Calculated properties

When the reaction HBr* → Br* + H* on Si-terminated Mo5Si3(110) is calculated with optB88-vdW//rev-vdW-DF2 (remark: the same calculation in rev-vdW-DF2 missed its lab check; no saddle was found on the path), the top of the proposed energy profile, referenced to the adsorbed reactant is 0.00 eV and the maximum energy along the proposed reaction path, relative to the gas-phase reactant is -0.34 eV.
When the reaction Al(Me-amd)(CH3)2* → Al(Me-amd)(CH3)* + CH3* on Al-terminated θ-CuAl2(001) (Me-amd: N,N'-dimethylacetamidinate) is calculated with rev-vdW-DF2 (remark: this method missed its lab check; no saddle, as the path falls straight to the products), the top of the proposed energy profile, referenced to the adsorbed reactant is 0.30 eV and the maximum energy along the proposed reaction path, relative to the gas-phase reactant is -1.47 eV.
When the reaction Si2H6* → SiH3SiH2* + H* on Mo(110) precovered with 8.9 Cl per nm² (1.12 nm² cell) is calculated with optB88-vdW//rev-vdW-DF2 (remark: the same calculation in rev-vdW-DF2 missed its lab check on clean surfaces' barriers; an adsorbed state may be short-lived; the layer rearranges into a higher form than its reference, and a lower one may exist; the barrier may be far too high, as the top wasn't joined to the reactant; getting through the layer probably has a higher barrier; no saddle, as the path falls straight to the products), the top of the proposed energy profile, referenced to the adsorbed reactant is 0.85 eV.
When the reaction Ti(CH3CH(CH3)O)3(NH2)* → Ti(CH3CH(CH3)OH)(CH3CH(CH3)O)2(NH)* on N/Ti-terminated TiN(100) is calculated with r2SCAN+rVV10//rev-vdW-DF2 (remark: the same calculation in rev-vdW-DF2 missed its lab check; no saddle, and the path may rise further; the top lies below the separated reactants or products), the top of the proposed energy profile, referenced to the adsorbed reactant is 1.74 eV.